Computed values

Compound; Symmetry; Method; Calculated bandgap [eV]
Gd4Al4O11; P1; DFT-HSE06; 2.2
Sc2PdGe2 (scandium palladium germanide); P4/mbm; DFT-HSE06; 0.0